Computed values

a 5-atom Co nanocluster on β-Si₃N₄(101̄0) whose surface holds 4.5 NH₂ and 4.5 NH per nm² (minimum-energy surface-parallel geometry) was studied in r2SCAN+rVV10 (remark: may include a change of the surface itself; the flat form isn't level), where its d_min(Co-Co) in the cluster equals 2.20 Å, its d_min to surface N equals 2.06 Å, its total Bader charge of the cluster equals 0.03 e, its net spin magnetisation of the cluster by Hirshfeld partitioning equals 9.2 μB and its cluster–support adhesion energy, E_adh (gas-phase cluster fixed in the adsorbed geometry as reference, positive for binding) equals 3.12 eV.
Within r2SCAN+rVV10, Co_3 cluster on monolayer MoTe₂ (lowest-energy 3D or upright configuration) is found to have a d_min(Co-Co) in the cluster of 2.23 Å, a d_min to surface Te of 2.40 Å, a total Bader charge of the cluster of 0.19 e, a net spin magnetisation of the cluster by Hirshfeld partitioning of 5.1 μB and a cluster–support adhesion energy, E_adh (gas-phase cluster fixed in the adsorbed geometry as reference, positive for binding) of 2.99 eV.
Co2 cluster adsorbed on the clean (1̄11) surface of monoclinic ZrO₂ (minimum-energy surface-parallel geometry) was studied in r2SCAN+rVV10, where its d_min(Co-Co) in the cluster equals 2.41 Å, its d_min to surface O equals 1.96 Å, its total Bader charge of the cluster equals 0.31 e, its net spin magnetisation of the cluster by Hirshfeld partitioning equals 4.2 μB and its cluster–support adhesion energy, E_adh (gas-phase cluster fixed in the adsorbed geometry as reference, positive for binding) equals 3.61 eV.